DFT results

Calculations on Rb4InI5 in I4 with r2SCAN+rVV10 yield a 4p-projected electron count per Rb site in the occupied bands of 6.0, a centre of gravity of the occupied Rb 4p states with respect to the top of the valence band of -10.50 eV, a 5s-projected electron count per In site in the occupied bands of 1.9, a centre of gravity of the occupied In 5s states with respect to the top of the valence band of -2.69 eV, a 5p-projected electron count per In site in the occupied bands of 1.0 and a 5p-projected electron count per I site in the occupied bands of 5.6.